At the r2SCAN level, YSc3Ir2 (space group Pmc21) shows a mean Bader atomic volume of yttrium of 16.3 Å^3, a mean Bader atomic volume of scandium of 12.1 Å^3 and a mean Bader atomic volume of iridium of 36.6 Å^3.

At the r2SCAN level, hexagonal Mg14CuGa intermetallic (space group P-6m2, No. 187) shows a mean Bader atomic volume of magnesium of 11.7 Å^3, a mean Bader atomic volume of copper of 46.3 Å^3 and a mean Bader atomic volume of gallium of 45.9 Å^3.

According to r2SCAN+U, Ba2LaFe3O8 (space group P4/mmm) has a mean Bader atomic volume of barium of 21.5 Å^3, a mean Bader atomic volume of lanthanum of 17.2 Å^3, a mean Bader atomic volume of iron of 8.6 Å^3 and a mean Bader atomic volume of oxygen of 12.9 Å^3.

According to r2SCAN, orthorhombic Sr2Pt5Ag5 intermetallic (space group Pmmm, No. 47) has a mean Bader atomic volume of strontium of 18.3 Å^3, a mean Bader atomic volume of platinum of 22.2 Å^3 and a mean Bader atomic volume of silver of 18.0 Å^3.

At the r2SCAN level, Ag2ZrF8 (space group P-3m1) shows a mean Bader atomic volume of silver of 17.8 Å^3, a mean Bader atomic volume of zirconium of 9.9 Å^3 and a mean Bader atomic volume of fluorine of 15.0 Å^3.

At the r2SCAN level, tetragonal Nb2AuIn intermetallic (space group I4/mmm, No. 139) shows a mean Bader atomic volume of niobium of 16.2 Å^3, a mean Bader atomic volume of gold of 22.5 Å^3 and a mean Bader atomic volume of indium of 17.9 Å^3.

According to r2SCAN, monoclinic La2Pd2Cu intermetallic (space group C2/m, No. 12) has a mean Bader atomic volume of lanthanum of 23.2 Å^3, a mean Bader atomic volume of palladium of 26.1 Å^3 and a mean Bader atomic volume of copper of 18.1 Å^3.

According to r2SCAN+U, monoclinic silver copper mercury fluoride Ag2CuHgF6 (space group P21/c, No. 14) has a mean Bader atomic volume of silver of 18.6 Å^3, a mean Bader atomic volume of copper of 8.8 Å^3, a mean Bader atomic volume of mercury of 17.9 Å^3 and a mean Bader atomic volume of fluorine of 12.7 Å^3.

According to r2SCAN+U, monoclinic PbCo3(P2O7)2 (space group P21/c, No. 14) has a mean Bader atomic volume of lead of 21.3 Å^3, a mean Bader atomic volume of cobalt of 9.4 Å^3, a mean Bader atomic volume of phosphorus of 2.8 Å^3 and a mean Bader atomic volume of oxygen of 14.1 Å^3.

According to r2SCAN, orthorhombic La3CuGa2 intermetallic (space group Pnma, No. 62) has a mean Bader atomic volume of lanthanum of 26.9 Å^3, a mean Bader atomic volume of copper of 20.3 Å^3 and a mean Bader atomic volume of gallium of 30.8 Å^3.

According to r2SCAN, Sr2IrO5 (space group Pnma) has a mean Bader atomic volume of strontium of 16.2 Å^3, a mean Bader atomic volume of iridium of 10.3 Å^3 and a mean Bader atomic volume of oxygen of 13.1 Å^3.

According to r2SCAN+rVV10, rhombohedral silver mercury tin bromide Ag2HgSnBr6 (space group R3, No. 146) has a mean Bader atomic volume of silver of 20.1 Å^3, a mean Bader atomic volume of mercury of 21.6 Å^3, a mean Bader atomic volume of tin of 23.2 Å^3 and a mean Bader atomic volume of bromine of 33.9 Å^3.